transition-state theory on r2SCAN+rVV10 run on amorphous HfO2 with 6.7 OH per 100 Å² of surface, reaction [C6H6N]* + GaMe3 → Me* + [C6H6N]GaMe2 (GaMe3 = trimethylgallium) at a full inhibitor layer of aniline (bound by aniline + OH* → C6H6N* + H2O; 4.2 per nm²), 1.19 nm² cell, gas at 10 Pa (remark: not checked against measurements; from a constrained structure, not a true saddle; one patch of a glass that a learned potential made; with estimated vibrations) finished: log₁₀ of the Arrhenius prefactor for the surface reaction starting from the adsorbed state, in s⁻¹, at 250 °C = 8.0, log10 k_fwd (k_fwd in s⁻¹, adsorbed reactant) at 250 °C = -8.3
r2SCAN+rVV10 run on clean (100) surface of TiN, diethylzinc adsorbed on a full inhibitor layer of aniline (bound by aniline → C6H6N* + ½ H2; 4.5 per nm²), less one molecule per cell,, 1.78 nm² cell (remark: not checked against measurements; its electronic state is in doubt) finished: molecular adsorption energy (negative if bound) = -1.01 eV